DFT results

Task: estimate the r2SCAN result for GaKO2 (I-42d).
Answer: mass density 3.89 g/cm3, energy relative to the most stable decomposition products -139 meV/atom and cohesion energy 4.39 eV/atom
In the lab, GaKO2 (Pbca) shows a density of 3.78 g/cm³.